{"compound": "gas-phase ligand exchange SiBr4 + Al(N(CH3)2)3 → SiBr3N(CH3)2 + Al(N(CH3)2)2Br", "method": "ωB97X-D3(BJ)", "Si-Br distance (reacting bond in the first reactant) [Å]": 2.18, "Si-Br Mayer bond order (reacting bond in the first reactant)": 1.26, "Hirshfeld charge on the Si in the first reactant [e]": 0.25, "Al-N distance (reacting bond in the second reactant) [Å]": 1.78, "Al-N Mayer bond order (reacting bond in the second reactant)": 1.11, "Hirshfeld charge on the Al in the second reactant [e]": 0.58}
{"compound": "gaseous Ga(NEt2)3", "system": "name: tris(diethylamido)gallium", "method": "binary-encounter-Bethe (BEB) theory on G0W0 levels//ωB97X-D3(BJ)", "remark": "not checked against measurements", "total electron-impact ionization cross section at 50 eV [Å²]": 44.4, "total electron-impact ionization cross section at 70 eV [Å²]": 46.8, "total electron-impact ionization cross section at 100 eV [Å²]": 45.5, "total electron-impact ionization cross section at 200 eV [Å²]": 36.2, "total electron-impact ionization cross section at 500 eV [Å²]": 21.4, "total electron-impact ionization cross section at 1000 eV [Å²]": 13.1}
{"compound": "amorphous SiO2 on amorphous InGaZnO4 (model 2)", "system": "O atom (bonded to 1 Zn at 2.03 Å and 2 In at 2.09 to 2.10 Å; 2.6 Å from the defect's centre; 3.1 Å into the amorphous InGaZnO4 from the interface) at a Ga vacancy with added H (charge 0; 1.3 Å into the amorphous InGaZnO4 from the interface) in a stack", "method": "r2SCAN ΔSCF on HSE06 geometries", "remark": "atoms' shifts narrowly missed their lab check; one small model of the interface; includes a wider rearrangement of the stack; atoms move off their sites", "core-level O 1s binding-energy shift (relative to the same atom without the defect) [eV]": -0.31}
{"compound": "(-111)-oriented monoclinic HfO2 with a hydroxylated surface holding 2.3 terminal OH, 2.3 bridged OH and 2.3 H2O per square nanometre", "system": "surface Hf atom (bonded to 7 O; 2.0 Å below the adsorbate-free surface's top heavy atom) beside intact adsorbed Hf(NEtMe)4, coverage 0.76 per nm²", "method": "HSE06 ΔSCF on r2SCAN+rVV10 geometries", "remark": "its lab check passed, but had no case like this; at best metastable, as a reacted form is lower; a bond of the surface opens; less sure for a transition metal in a compound", "core-level Hf 4f7/2 binding-energy shift (relative to the substrate's own line) [eV]": 0.27}
{"compound": "a-InGaZnO (In:Ga:Zn = 1:3:2)", "system": "O atom (bonded to 2 Ga and 1 Zn; 1.94 Å from the defect) at interstitial H (charge -1; as a hydroxyl; nearest metals Ga at 2.3 Å, Zn at 2.4 Å, Zn at 2.7 Å, In at 2.8 Å and Ga at 2.8 Å)", "method": "r2SCAN", "remark": "not checked against measurements; a learned potential made the glass; metals trap two of the electrons, and in HSE06 such forms are almost never as stable as charge +1; includes a lasting rearrangement of the glass; without the cell's charged background, about 0.2 eV higher per unit of positive charge; with the core hole its sign may differ", "initial-state O 1s binding-energy shift (relative to its element's mean in the defect-free film) [eV]": 0.27, "initial-state O 1s binding-energy shift (relative to the same atom without the defect) [eV]": 0.20}
{"compound": "a-InGaZnO (In:Ga:Zn = 1:1:4)", "system": "In atom (bonded to 5 O; to 6 O without the defect; 3.86 Å from the defect) at an O vacancy holding one H (charge -1; as H on metal; the missing O was bonded to 1 In and 2 Zn; nearest metals Zn at 1.6 Å, Zn at 1.8 Å, In at 1.8 Å, Zn at 2.8 Å and In at 2.9 Å)", "method": "r2SCAN", "remark": "not checked against measurements; a learned potential made the glass; metals trap two of the electrons, and in HSE06 such forms are almost never as stable as charge +1; without the cell's charged background, about 0.2 eV higher per unit of positive charge; with the core hole its sign may differ", "initial-state In 1s binding-energy shift (relative to its element's mean in the defect-free film) [eV]": 0.04, "initial-state In 1s binding-energy shift (relative to the same atom without the defect) [eV]": -0.02}
{"compound": "interstitial hydrogen in amorphous indium tantalum oxide (In:Ta = 5:1)", "system": "mean over 3 sites with 1 In + 1 Ta around the site", "method": "HSE06", "remark": "a learned potential made the glass; probably too shallow; leaves out levels buried in the valence band", "filled Kohn-Sham level of H relative to the conduction band minimum (charge -1) [eV]": -2.25}
{"compound": "anatase-type TiO2 with a clean exposed (101) plane", "system": "ordered monolayer of the phosphonic acid C7H9O3P (R-PO(OH)2 → RPO3H* + H*, R = benzyl, H* on a surface anion), 5.17 molecules per nm², 2 per cell", "method": "BEEF-vdW on rev-vdW-DF2 geometries", "remark": "not checked against measurements; protons moved, so the layer isn't quite the equation's product", "reaction energy per molecule (from the uncoated surface and the gas, negative if favourable) [eV]": -1.07}
{"compound": "α-cristobalite SiO2(101) with 2.4 OSiMe3 and 2.4 OH per nm²", "system": "Si atom (in SiH2; bonded to 2 H, and to C and Si of the surface) of reacted SiH2 (turned into CH5Si (with CH3 from the slab, on Si)), coverage 0.61 per nm²", "method": "PBEsol ΔSCF on r2SCAN+rVV10 geometries", "remark": "not checked against measurements; one of several forms of this termination; other products may be lower", "core-level Si 2p3/2 binding-energy shift (relative to Si bonded to 2 H in gaseous SiH2) [eV]": -3.66}
{"compound": "reaction Al(CH3CH(CH2)CH3)(CH3)* → Al(CH3)* + CH3CH(CH2)CH3* on Al-terminated D023-ZrAl3(110)", "method": "harmonic transition-state theory on optB88-vdW//rev-vdW-DF2", "remark": "the same calculation in rev-vdW-DF2 missed its lab check on barriers; no saddle, as the path falls straight to the products", "log10 of the backward rate constant in s⁻¹ (300 °C, per site at unit coverages)": 10.6}
{"compound": "a-InGaZnO (In:Ga:Zn = 2:3:1)", "system": "Zn atom (bonded to 4 O at 1.91 to 1.99 Å), defect-free, quenched sample 4", "method": "HSE06 on r2SCAN geometries", "remark": "such values missed their lab check; a learned potential made the glass", "quadrupole coupling C_Q of ⁶⁷Zn [MHz]": 5.2}
{"compound": "reaction Ru(acac)3(g) + 7 AlH3(N(CH3)3)(g) → RuAl6(s) + AlH2(acac)(g) + 7 N(CH3)3(g) + 2 CH3CHCH2(g) + 4 CO(g) + 21/2 H2(g)", "system": "acac: acetylacetonate", "method": "RPBE//rev-vdW-DF2", "remark": "this method missed its lab check, putting depositions too far uphill", "electronic reaction energy [eV]": -1.50, "reaction free energy with each gas at 1 bar (200 °C) [eV]": -13.24, "reaction free energy with each gas at 1 bar (300 °C) [eV]": -15.46, "reaction free energy with each gas at 1 bar (400 °C) [eV]": -17.68}
{"compound": "elementary step HfBr2* → HfBr* + Br* at the Hf/N-terminated (100) surface of HfN", "method": "optB88-vdW//rev-vdW-DF2", "remark": "the same calculation in rev-vdW-DF2 missed its lab check", "activation barrier from the adsorbed reactant [eV]": 1.06}
{"compound": "monoclinic ZrO2", "space_group": "P21/c", "system": "C incorporated on the O sublattice complexed with Mg incorporated on the Zr sublattice, in its lowest form at each charge", "method": "r2SCAN", "remark": "not checked against measurements", "relaxation volume (charge 0) [Å³]": 2.8}
{"compound": "W substituting for Si at the Σ5 (310)[001] symmetric tilt grain boundary in fluorite CoSi2", "system": "substituting for Si 0.2 Å from the boundary plane, one solute atom per 0.89 nm²", "method": "r2SCAN", "remark": "not checked against measurements", "segregation energy from a substitutional site in bulk CoSi2 (negative if bound) [eV]": -0.40}
{"compound": "bilayer of H-WSeTe (Se-W-Te from the bottom) in AbA BcB stacking", "system": "sites lettered from the bottom, anions in capitals", "method": "r2SCAN+rVV10", "interlayer spacing between the facing atomic planes [Å]": 3.402, "interlayer shear mode of rigid layers [cm-1]": 13.8, "interlayer breathing mode of rigid layers [cm-1]": 23.1}